r2SCAN+rVV10 run on a shorted capacitor of polar (Pca21) Hf0.5Zr0.5O2 (001) between N-ended TiN(111) electrodes, 10 cation planes thick, ordered alloy, rock-salt TiN strained to fit the film, abrupt single-domain model, polarization counted from cubic fluorite, at the interface that the polarization points toward (remark: not checked against measurements; an electrode reconstructed; the film reconstructed here) finished: areal density of contacts between zirconium in the film and nitrogen in the electrode = 7.6 per nm², smallest interatomic separation between film-side Zr and electrode-side N = 2.30 angstrom, average Zr–N contact length (Zr in the film, N in the electrode) = 2.60 angstrom, areal density of contacts between zirconium in the film and titanium in the electrode = 11.4 per nm², smallest interatomic separation between film-side Zr and electrode-side Ti = 3.13 angstrom, average Zr–Ti contact length (Zr in the film, Ti in the electrode) = 3.52 angstrom